Simulation summary

Compound & Method & Remark & Amorphous limit of thermal conductivity (Cahill–Pohl) at 300 K [W m⁻¹ K⁻¹] & High-temperature minimum thermal conductivity (Cahill model) [W m⁻¹ K⁻¹] & P-wave velocity V$_{P}$ [km s⁻¹] & Transverse sound velocity [km s⁻¹] \\
\hline
amorphous Si35Se65 & r²SCAN+rVV10 & a learned potential made the glass; its conductivities tend to be high & 0.28 & 0.29 & 2.40 & 1.34 \\
amorphous Al60Si25Sc15 oxynitride with 50% N & r²SCAN+rVV10 & a learned potential made the glass & 1.4 & 2.0 & 8.44 & 4.66 \\
glassy Al-Mg-Zr-O (cation ratio Al:Mg:Zr = 60:34:6) & r²SCAN+rVV10 & a learned potential made the glass & 1.4 & 1.7 & 7.40 & 4.08 \\
amorphous In3SbTe2 & r²SCAN+rVV10 & a learned potential made the glass; its conductivities tend to be high & 0.30 & 0.31 & 2.69 & 1.44 \\
glassy Te-Si-As (33 at.% Si and 9 at.% As, balance Te) & r²SCAN+rVV10 & a learned potential made the glass; its conductivities tend to be high & 0.26 & 0.26 & 2.33 & 1.29 \\
glassy Sn-Zn-Ga-O (cation ratio Sn:Zn:Ga = 65:25:10) & r²SCAN+rVV10 & a learned potential made the glass & 0.99 & 1.1 & 5.31 & 2.76 \\
amorphous Al39La37Mg24 oxide & r²SCAN+rVV10 & a learned potential made the glass & 0.96 & 1.1 & 5.54 & 2.86 \\
glassy SiB$_{1.406}$N$_{0.719}$ (mass density 2.459 g cm⁻³) & r²SCAN+rVV10 & a learned potential made the glass; the alloy has partly unmixed & 1.5 & 2.3 & 9.53 & 5.56 \\
glassy Si$_{0.337}$C$_{0.663}$:H (5 at.% H, mass density 2.462 g cm⁻³) & r²SCAN+rVV10 & a learned potential made the glass & 1.6 & 2.4 & 9.95 & 5.82 \\
amorphous Sb21In20Ge6Se53 & r²SCAN+rVV10 & a learned potential made the glass; its conductivities tend to be high & 0.31 & 0.32 & 2.61 & 1.38 \\
glassy Te-Ge (24 at.% Ge, balance Te) & r²SCAN+rVV10 & a learned potential made the glass; its conductivities tend to be high & 0.22 & 0.23 & 2.13 & 1.15 \\
glassy Te-Si-Se (12 at.% Si and 6 at.% Se, balance Te) & r²SCAN+rVV10 & a learned potential made the glass; its conductivities tend to be high & 0.23 & 0.23 & 2.16 & 1.17 \\
glassy Al$_{21.5}$Ba$_{10.3}$Hf$_{7.7}$La$_{3.4}$O$_{44.4}$N$_{12.5}$ & r²SCAN+rVV10 & a learned potential made the glass & 0.82 & 0.90 & 4.76 & 2.53 \\
glassy Zr-Al-Ta-O (cation ratio Zr:Al:Ta = 75:15:10) & r²SCAN+rVV10 & a learned potential made the glass & 1.1 & 1.3 & 5.90 & 3.08 \\
glassy Se-Te-Si (26 at.% Te and 24 at.% Si, balance Se) & r²SCAN+rVV10 & a learned potential made the glass; its conductivities tend to be high & 0.23 & 0.23 & 2.05 & 1.10 \\
amorphous La31Ge27Ti27Ta15 oxide & r²SCAN+rVV10 & a learned potential made the glass & 0.87 & 0.96 & 4.84 & 2.49 \\
glassy Sn-Al-Ga-O (cation ratio Sn:Al:Ga = 39:31:30) & r²SCAN+rVV10 & a learned potential made the glass & 1.1 & 1.3 & 5.90 & 3.12 \\
glassy B$_{0.182}$C$_{0.818}$:H (45 at.% H, mass density 2.194 g cm⁻³) & r²SCAN+rVV10 & a learned potential made the glass; the glass is under strong stress & 2.1 & 4.7 & 12.3 & 6.74 \\
glassy Ge-S-As-Se (26 at.% S, 22 at.% As and 21 at.% Se, balance Ge) & r²SCAN+rVV10 & a learned potential made the glass; its conductivities tend to be high & 0.37 & 0.38 & 2.87 & 1.60 \\
glassy Hf$_{28.4}$Al$_{6.7}$La$_{2.2}$O$_{47.6}$N$_{15}$ & r²SCAN+rVV10 & a learned potential made the glass & 0.95 & 1.1 & 5.10 & 2.65 \\
glassy Ti-La-O (cation ratio Ti:La = 61:39) & r²SCAN+rVV10 & a learned potential made the glass & 0.97 & 1.1 & 5.48 & 2.79 \\
glassy Hf$_{22.5}$Lu$_{16.4}$Si$_{2}$O$_{29.5}$N$_{29.5}$ & r²SCAN+rVV10 & a learned potential made the glass & 0.84 & 0.91 & 4.57 & 2.42 \\
glassy Te-Si-Ge (37 at.% Si and 10 at.% Ge, balance Te) & r²SCAN+rVV10 & a learned potential made the glass; its conductivities tend to be high & 0.30 & 0.31 & 2.67 & 1.50 \\
glassy Te-As-Se (32 at.% As and 26 at.% Se, balance Te) & r²SCAN+rVV10 & a learned potential made the glass; its conductivities tend to be high & 0.24 & 0.24 & 2.13 & 1.12 \\
glassy Ti-Nb-Al-La-O (cation ratio Ti:Nb:Al:La = 58:19:14:9) & r²SCAN+rVV10 & a learned potential made the glass & 1.1 & 1.3 & 6.16 & 3.22 \\
amorphous Al76Hf12Si12 oxide & r²SCAN+rVV10 & a learned potential made the glass & 1.3 & 1.6 & 6.95 & 3.73 \\
glassy Te-Sb-As-Se (24 at.% Sb, 10 at.% As and 8 at.% Se, balance Te) & r²SCAN+rVV10 & a learned potential made the glass; its conductivities tend to be high & 0.24 & 0.24 & 2.20 & 1.18 \\
glassy Te-Sb-S-As (25 at.% Sb, 25 at.% S and 5 at.% As, balance Te) & r²SCAN+rVV10 & a learned potential made the glass; its conductivities tend to be high & 0.26 & 0.26 & 2.29 & 1.24 \\
glassy Sn-In-Si-W-O (cation ratio Sn:In:Si:W = 64:17:10:9) & r²SCAN+rVV10 & a learned potential made the glass & 0.92 & 1.0 & 4.95 & 2.57 \\
glassy Se-Ge-Te (34 at.% Ge and 16 at.% Te, balance Se) & r²SCAN+rVV10 & a learned potential made the glass; its conductivities tend to be high & 0.27 & 0.27 & 2.30 & 1.27 \\
glassy Sn-In-Ge-O (cation ratio Sn:In:Ge = 49:35:16) & r²SCAN+rVV10 & a learned potential made the glass & 0.97 & 1.1 & 5.27 & 2.70 \\
amorphous Ge21Sb6Se73 & r²SCAN+rVV10 & a learned potential made the glass; its conductivities tend to be high & 0.24 & 0.25 & 2.09 & 1.13 \\